Computed values

compound, space group, system, method, remark, result
InAlTe3, Cc, "(010) surface, 6.4 Å film", HSE06, -, calculated minimum direct band gap 1.904 eV
Rh₂Pt₃, "I4/mmm, tetragonal", "(110) surface plane, 3.9 Å thick", PET-MAD-S 1.6 (machine-learned potential), -, surface energy γ 2.37 J/m^2
Hf2RuRh, Fm-3m, "(110) surface, 6.8 Å film", PBEsol, -, surface energy γ 2.04 J/m^2
MgRh₃In₂, "P3̄m1, trigonal", -, r2SCAN+D3(BJ)-ATM, -, ΔH_f -0.62 eV atom⁻¹
BaScAuTe₃, "Cmcm, orthorhombic", "(110) surface plane, 4.2 Å thick", LDA, "doubtful: the cells may differ in a second way, such as a distortion that only some of them made, so their differences needn't come from the stated change", electron affinity (EA) 4.16 eV
LaYGa₂Al₂, "P3̄m1, trigonal", "neutral Laᵢ center, 24-atom supercell, elemental reference states", PBEsol, -, E_form 1.49 eV
Ir₂CoAl, "P3m1, trigonal", "(112̄0) surface plane, 8.1 Å thick", PBEsol, -, magnetization M 0.32 μB per atom
PdSnS, "Pca2₁, orthorhombic", "neutral S_Pd center, 24-atom supercell, elemental reference states", r²SCAN, -, E_form 1.19 eV
Zr2Ir2NiCuAl2, P-4m2, "neutral Ni-on-Al antisite, 32-atom cell", HSE06, -, DOS within ~0.4 eV of E_F 0.504 states/eV per atom
Sr2LaAg6, P6/mmm, "(10-10) surface, 14.2 Å film", HISS, -, calculated VBM–CBM gap 0.00 eV
Ca₂Pd₂Au₃, "C2/m, monoclinic", -, PET-OMat-S (machine-learned potential), -, ΔH_f -0.67 eV atom⁻¹
Pb₄Cd₂TeSSe₄, "C2, monoclinic", -, PET-OMAD-S (machine-learned potential), -, atomic volume 26.7 Å³/atom
Y₂ScZn, "P4mm, tetragonal", "(110) surface plane, 7.3 Å thick", HSE06, -, work function Φ 3.02 eV
Rh4PtGa5, P4/mmm, "(110) surface, 6.2 Å film", r2SCAN+SOC, -, work function Φ 4.79 eV
CaGaAlS4, C2/c, -, SCAN0, -, calculated maximum bandgap in the neighbourhood of the Fermi energy 3.698 eV; calculated HOMO-LUMO gap 3.698 eV
In₃Al₃P₄As₂, "P3m1, trigonal", "neutral v_P center (site 3 of 4), 36-atom supercell, elemental reference states", r²SCAN, -, E_form 3.93 eV
W₂Ru₅Co, "Amm2, orthorhombic", "Ta_W center (site 1 of 2), site fraction 1/8", rSCAN, -, DOS within ~0.4 eV of E_F 0.939 states/eV per atom
RuCoNi, "C2/m, monoclinic", "(100) surface plane, 5.2 Å thick", SOGGA, -, calculated VBM–CBM gap 0.00 eV
SrAu2SnSe4, I222, "(010) surface, 19.7 Å film", r²SCAN, -, nearest-neighbor distance averaged over all atoms 2.547 Å; height difference between the highest and lowest nuclei in the film 18.94 Å; minimum nearest-neighbour distance 2.438 Å
Hf₉Re₄O₃, "P6₃/mmc, hexagonal", "neutral Hf_Re center (next to 6 Hf and 6 Re), calculated in a cell of 32 atoms", PBEsol, -, DOS within ~0.4 eV of E_F 0.581 states/eV per atom
ScIn5CN5, P1, far pair, OFR2, "doubtful: the moment doesn't fit the electron count, so bands are partly filled on this k-mesh", net spin magnetisation per cell 1.869 Bohr magnetons; largest local spin magnetic moment μ_spin 0.446 Bohr magnetons
Ca₂NCl, "P6₃/mmc, hexagonal", "(112̄0) surface plane, 9.0 Å thick", r²SCAN, -, surface energy γ 1.04 J/m^2
In₅P₄As, "I4̄, tetragonal", "(100) surface plane, 18.7 Å thick", r²SCAN, -, nearest-neighbor distance averaged over all atoms 2.535 Å; height difference between the highest and lowest nuclei in the film 18.14 Å; minimum nearest-neighbour distance 2.236 Å
Te₂Se, "R3m, rhombohedral", "two-dimensional structure, 1 ML", rVV10, -, ΔH_f 0.19 eV atom⁻¹